Calculated properties

Q: What does optB88-vdW//r2SCAN+rVV10 give for the reaction [C2H3O2]* + CoCp(CO)2 → [C2H3O2]Co(C5H5)(CO)* + CO (CoCp(CO)2 = dicarbonyl(cyclopentadienyl)cobalt) at a full inhibitor layer of acetic acid (bound by AcOH → C2H3O2* + ½ H2; 7.6 per nm²) on clean ruthenium (0001) surface (surface cell area 1.57 nm²) (remark: not checked against measurements)?
A: The reaction energy to the adsorbed products, relative to the separated reactants is 1.46 eV and the overall reaction energy, separated reactants to separated products is 1.63 eV.

Q: What does rev-vdW-DF2//r2SCAN+rVV10 give for the reaction MoF6 → MoF5* + F* on aminated monoclinic HfO2(001) surface with 3.8 NH2 and 3.8 OH groups per nm² (all in bridging sites) (surface cell area 1.06 nm²) (remark: not checked against measurements; other bonds change too; the slab has a lower form)?
A: The reaction energy to the adsorbed products, relative to the separated reactants is -1.62 eV.

Q: What does r2SCAN+rVV10 give for the reaction O-H* + Ru(tmm)(CO)3 → O-Ru(CO)3(tmm·H)* (Ru(tmm)(CO)3 = tricarbonyl(trimethylenemethane)ruthenium) at a full inhibitor layer of aniline (bound by aniline + OH* → C6H6N* + H2O; 2.7 per nm²), less one molecule per cell, on amorphous MoO3 with 4.1 × 10¹⁴ OH/cm² (model of Mo native oxide) (surface cell area 1.46 nm²) (remark: not checked against measurements; a structure isn't fully relaxed; one patch of a glass that a learned potential made)?
A: The reaction energy to the adsorbed products, relative to the separated reactants is -0.62 eV.

Task: estimate the ωB97M-V//r2SCAN+rVV10 result for the reaction Ru(cymene)(chd·H)* + H2 → RuH(cymene)* + chd·H2 on amorphous Si3N4 with 4.3 NH2 and 4.3 NH per nm², carrying the product of N-H* + Ru(cymene)(chd) → N-Ru(cymene)(chd·H)* (surface cell area 1.16 nm²) (remark: not checked against measurements; its edge-sharing tetrahedra may be unusually reactive; one patch of a glass that a learned potential made; the reference surface relaxed to a lower form; the slab has a lower form; the surface rearranged as it relaxed).
Answer: overall reaction energy, separated reactants to separated products 1.14 eV

Task: estimate the HSE06-D3(BJ)//r2SCAN+rVV10 result for the reaction O-[C3H9Si]* + Mo(MeCp)(CO)2(NO) → O-Mo(CO)2(NO)* + [C3H9Si]MeCp (Mo(MeCp)(CO)2(NO) = dicarbonyl(methylcyclopentadienyl)(nitrosyl)molybdenum) at a full inhibitor layer of (dimethylamino)trimethylsilane (bound by SiMe3(NMe2) + H* → SiC3H9* + C2H7N; 2.8 per nm²), less one molecule per cell, on amorphous SiO2 with 4.1 OH per nm² (1.45 nm² cell) (remark: not checked against measurements; one patch of a glass that a learned potential made; the slab has a lower form).
Answer: reaction energy to the adsorbed products, relative to the separated reactants 2.45 eV and overall reaction energy, separated reactants to separated products 2.61 eV

Q: What does RPBE//r2SCAN+rVV10 give for the reaction C5H7O2* + H2O → Hacac + OH* at a full inhibitor layer of acetylacetone (enol) (bound by Hacac → C5H7O2* + H*; 2.6 per nm²) on bare C54-TiSi2(001) slab (surface cell area 1.57 nm²) (remark: r2SCAN+rVV10 missed its lab check on layers' densities and losses; a structure isn't fully relaxed; the slab has a lower form)?
A: The reaction energy to the adsorbed products, relative to the separated reactants is 0.19 eV and the energy of desorption of the volatile product is 0.15 eV.

Q: What does optB88-vdW//r2SCAN+rVV10 give for the reaction [C4H9S]* + Ta(NtBu)(NMe2)3 → NMe2* + [C4H9S]Ta(NtBu)(NMe2)2* (Ta(NtBu)(NMe2)3 = (tert-butylimido)tris(dimethylamido)tantalum) at a full inhibitor layer of butanethiol (bound by BuSH → C4H9S* + ½ H2; 6.1 per nm²), less one molecule per cell, on clean copper (111) surface (surface cell area 1.48 nm²) (remark: not checked against measurements; a product has no bond to the surface, and might desorb; a surface atom is drawn up, over an unknown barrier)?
A: The reaction energy to the adsorbed products, relative to the separated reactants is 1.05 eV and the overall reaction energy, separated reactants to separated products is 3.46 eV.

Task: estimate the optB88-vdW//r2SCAN+rVV10 result for the reaction AlMe3 → AlMe2* + Me* (AlMe3 = trimethylaluminium) at a full inhibitor layer of butanethiol (bound by BuSH → C4H9S* + ½ H2; 6.1 per nm²), less one molecule per cell, on bare W(110) (1.48 nm² cell) (remark: not checked against measurements; the inhibitors move aside, over an unknown barrier; the reference layer relaxed to a lower form).
Answer: reaction energy to the adsorbed products, relative to the separated reactants -0.98 eV